Computed values

Within r²SCAN, an O atom (bonded to 2 Ga and 1 Zn; 2.99 Å from the defect) at an O vacancy holding two H (charge +2; as one H on metal and a hydroxyl; the missing O was bonded to 2 In and 2 Zn; nearest metals In at 2.0 Å, In at 2.2 Å, Zn at 2.2 Å, Zn at 2.3 Å and Ga at 3.4 Å) in a-InGaZnO4 (low density, 5.24 g/cc) (remark: such values missed their lab check; a learned potential made the glass) is found to have a C_Q (e²qQ/h) of ¹⁷O of 4.05 MHz and a quadrupolar asymmetry parameter ηQ of 0.78. An O atom (bonded to 3 In and 1 Zn; 3.79 Å from the defect) at interstitial H (charge +1; as a hydroxyl; nearest metals In at 2.6 Å, In at 2.8 Å, In at 2.8 Å, In at 3.0 Å and Ga at 3.1 Å) in amorphous indium gallium zinc oxide with an atomic ratio of In:Ga:Zn = 2:1:1 was studied in r²SCAN (remark: such values missed their lab check; a learned potential made the glass), where its C_Q (e²qQ/h) of ¹⁷O equals 1.68 MHz and its quadrupolar asymmetry parameter ηQ equals 0.72.